DFT results

2H-WSe2 (space group No. 194), nearest-neighbor H_i–Cl_Se pair, 2H polytype, lattice fixed to experiment, defect charge -1, point group Cs
functional: HSE06
mean distance from H to 2 W neighbours (for the defect's H): 1.823 Å